Calculated properties

With r²SCAN, we obtain for pyrochlore Lu2V2O7 (+2.4% uniaxial strain along [110], other dimensions held) a mean distance to the nearest neighbour of 1.995 Å, a shortest distance from V to its first shell of neighbours of 1.920 Å and a longest distance from V to its first shell of neighbours of 1.969 Å. With r²SCAN, we obtain for the Ta-Ag-In compound TaAg2In (space group #99) a resistivity from phonons at 300 K (in the basal plane) of 14.56 μΩ cm, a resistivity from phonons at 300 K (along c) of 22.42 μΩ cm, an electron-phonon coupling constant λ of 0.285 and an electrons' mean free path at 300 K of 9.709 nm. Calculations on MgNi2Al (space group Fm-3m) with r²SCAN yield a density of states within about 0.2 eV of the Fermi level of 0.559 states/eV per atom, a mean Fermi velocity of 5.653 10⁵ m/s, a shear modulus (Hill average) of 61.36 GPa, a Young's modulus (Hill average) of 160.2 GPa, an elastic constant C11 of 174.4 GPa and an elastic constant C12 of 118.4 GPa. With revTPSS, we obtain for the Sc-Rh-Ga-Al compound ScRhGaAl4 (space group #123) a volume of 16.6 Å³/atom.